{"compound": "c-boron nitride", "system": "Fe_B, charge -1, spin 2, about D2d symmetry, nucleus: Fe with 4 N at 1.84 Å, part of the defect and with the most spin", "method": "PBEsol on HSE06 geometries", "remark": "transition-metal guests' couplings missed their lab check; not a gapped ground state in this method; the orbital term is left out, and may be large", "isotropic hyperfine constant a of iron-57 [MHz]": -8.78, "anisotropic ⁵⁷Fe hyperfine coupling constant b (A∥ = a + 2b) [MHz]": 1.35}